Simulation summary

| Formula | Symmetry | Case | Functional | Remark | Result |
|---|---|---|---|---|---|
| stepped (000-1) surface of 4H-SiC (bilayer step height), all other surface sites capped by H | - | reaction SiH3CH3(g) → SiH2CH3* + H* (dissociative adsorption; SiH2CH3 goes to the C atom and H to the Si atom) at an atom of a step's edge and the lower terrace's nearest (bare Si and bare C), A = 2.62 nm² per surface cell | HSE06-D3(BJ)//r2SCAN+rVV10 | not checked against measurements | adsorption energy before reaction (negative if bound) -0.89 eV; reaction energy (from the separated reactants to the product) -3.14 eV; reaction energy (from the separated reactants to the product, at the best site found) -3.76 eV |
| rhombohedral indium gallium zinc oxide (ZnInGaO4) | R3m | Er substitutional on Ga, ordered cell, neutral defect density 1e20 cm⁻³ | PBEsol (partly with r2SCAN force constants) + T-matrix and Boltzmann transport | the same calculation in r2SCAN missed its lab check; the real, disordered material conducts heat much less well | mean phonon-defect scattering rate from the mass change alone (0.5 THz) 0.012 ns⁻¹; mean phonon-defect scattering rate from the mass change alone (1 THz) 0.22 ns⁻¹; mean phonon-defect scattering rate from the mass change alone (1.5 THz) 1.4 ns⁻¹; mean phonon-defect scattering rate from the mass change alone (2 THz) 5.5 ns⁻¹; mean phonon-defect scattering rate from the mass change alone (3 THz) 16 ns⁻¹; mean phonon-defect scattering rate from the mass change alone (4 THz) 42 ns⁻¹ |
| one Cl atom replacing one O atom in amorphous Ga-Zn oxide (Ga:Zn atomic ratio 1:5) | - | E_F = E_C, relative to ½Cl2 and ½O2, O site with Zn neighbors at 1.82, 2.05, 2.12 and 2.18 Å in the pristine host | r2SCAN | a learned potential made the glass; not checked against measurements; one site in one model; in a larger cell the conduction band may take its electrons | formation energy (charge -1) 1.78 eV |
| Si(001)-2×1 with adsorbed H on all spectator sites | - | band of the antisymmetric Sn-H stretch of SnH3 bonded to Ge (2 modes per cell) at the reacting site after the step SnH4(g) → SnH3* + H* (at the two atoms of one dimer (bare Ge and bare Ge)), in-plane cell area of 2.4 nm² | PBEsol | not checked against measurements; the product may have lower forms | infrared intensity (per cell, field normal to the surface) 25 km/mol |
| pristine W(110) | - | ordered monolayer of the alcohol C12H26O (R-OH → RO* + ½ H2, R = dodecyl), grafting density 4.72 molecules/nm², 1 per simulation cell | rev-vdW-DF2 | this kind of calculation missed its lab check; such changes were mostly too negative | change in work function on coating -2.38 eV |
| an adlayer of atomic Si on Si-terminated HfSi(210) (axes b < c < a) | - | 1.07 nm² cell | rev-vdW-DF2 | lies above a mixture of thinner and denser layers in rev-vdW-DF2 | work function (3.7 per nm²) 4.72 eV; mean Bader charge per adsorbate (3.7 per nm²) -0.25 e; work function (5.6 per nm²) 5.07 eV; mean Bader charge per adsorbate (5.6 per nm²) -0.26 e; work function (7.5 per nm²) 4.82 eV; mean Bader charge per adsorbate (7.5 per nm²) -0.22 e |
| monoclinic HfO2 | P21/c | F on O's site next to Ti on Hf's site, in its lowest form at each charge | r2SCAN | its two charges lie on unlike sites or axes; not checked against measurements | transition level above valence band (+1/0) 2.89 eV; pressure coefficient of the transition level's height above the valence band (+1/0) 22 meV/GPa; pressure coefficient of the transition level's depth below the conduction band (+1/0) -16 meV/GPa |
| H⁺ fragment ion production via e⁻ + MoH2F4 → MoHF4 + H⁺ + 2e⁻ in the gas phase | - | - | ωB97M-V//ωB97X-D3(BJ) | not checked against measurements | thermochemical threshold energy at 0 K 14.94 eV |